optB88-vdW predicts that titanium tungsten germanide (TiWGe) (P-62m) (ε_biax = +1% in the (11-20) plane, all other strains zero) has a density of states within about 0.2 eV of the Fermi level of 0.882 states/eV per atom. SevenNet-0 (machine-learned potential) predicts that indium gallium aluminum sulfide (In2GaAlS6) (P-6m2) has an elastic constant C44 of 30.46 GPa, a Poisson's ratio (Hill average) of 0.375, a longitudinal speed of sound in a polycrystal of 4.948 km/s, a transverse speed of sound in a polycrystal of 2.216 km/s and an elastic Debye temperature of 267.3 K.